DFT results

Crystal; Symmetry; Functional; Remark; ΔHf [eV per atom]
BeP2; P41212; DFT-r2SCAN; -; -0.4
Sc₅Co₄Sn; P4/mmm, no. 123; MACE-MPA-0 (machine-learned potential); -; -0.4
Ag₂AsSe₃; Imm2, no. 44; DFT-PBEsol; -; 0.0
Sc3In2Al3N8; P3m1; r2SCAN+SOC; -; -1.2
PdNiCu₂; R3̄m, no. 166; DFT-PBEsol; -; 0.0
Nb₂Mo₃Se₁₀; Cm, no. 8; rVV10; -; -0.7
Y4Ru4Ga; C2/m; optB88-vdW; doubtful: it includes the strain energy of another functional's geometry; -0.4
ZrNbPd₁₂Sb₂; I4/mmm, no. 139; DFT-PBEsol; -; -0.5